wurtzite GaN, nitrogen-on-gallium antisite (N_Ga), charge +3, spin 1/2, about Cs symmetry, nucleus: N with 3 N at 1.30 to 1.39 Å, part of the defect, 2.92 Å from the atom with the most spin
functional: HSE06 hybrid DFT
isotropic ¹⁴N hyperfine coupling a: 1.56 MHz
axial ¹⁴N hyperfine coupling b (A∥ = a + 2b): 0.58 MHz
quadrupole coupling eQVzz/h of ¹⁴N: -0.47 MHz
field-gradient asymmetry η: 0.81
net spin on the atom (in its Voronoi cell): 0.011 electrons
net s spin on the atom (in its PAW sphere): 0.001 electrons

beta-Si3N4 in P63/m, interstitial Au, charge -2, spin 1/2, about Cs symmetry, nucleus: N with 4 Si at 1.76 to 2.05 Å, 1.88 Å from the atom with the most spin
functional: HSE06 hybrid DFT
remark: this charge is never the stable one
isotropic ¹⁴N hyperfine coupling a: 32.9 MHz
axial ¹⁴N hyperfine coupling b (A∥ = a + 2b): 6.86 MHz
quadrupole coupling eQVzz/h of ¹⁴N: -0.91 MHz
field-gradient asymmetry η: 0.65
net spin on the atom (in its Voronoi cell): 0.128 electrons
net s spin on the atom (in its PAW sphere): 0.012 electrons